Calculated properties

According to GGA-PBE, FeNiB2 in #31 (remark: doubtful: it includes the strain energy of another functional's geometry) has a formation energy of -0.3 eV per atom.
At the PBE+D3(BJ) level, Na3S2O in #143 (remark: doubtful: it includes the strain energy of another functional's geometry) shows a formation energy of -1.1 eV per atom.
At the GGA-PBEsol level, Hf5ZrTiN7 in R3m (remark: doubtful: it includes the strain energy of another functional's geometry) shows a formation energy of -2.0 eV per atom.
According to MACE-MPA-0 (machine-learned potential), LaBi2Pb in P4/mmm has a formation energy of -0.5 eV per atom.
At the MACE-MPA-0 (machine-learned potential) level, YSc3In2P3N3 in #12 shows a formation energy of -0.8 eV per atom.
At the GGA-PBEsol level, TaAl in #65 (remark: doubtful: it includes the strain energy of another functional's geometry) shows a formation energy of -0.2 eV per atom. When TaAl (phase not stated) is measured, the formation enthalpy is -19.2 kcal/mol (298 K).
At the GGA-PBE level, ZrNiSi2 in #31 shows a formation energy of -0.6 eV per atom.
According to DFT-LDA, ordered Sc0.4In0.2Al0.4N in #160 has a formation energy of -1.5 eV per atom.